First-principles data

[r²SCAN] Ni3Ag3Sn2 (space group R3m): calculated electronic band gap = 0.00 eV
[RPBE] TiNbS4, nanosheet: total magnetic moment per atom = 0.16 μ_B/atom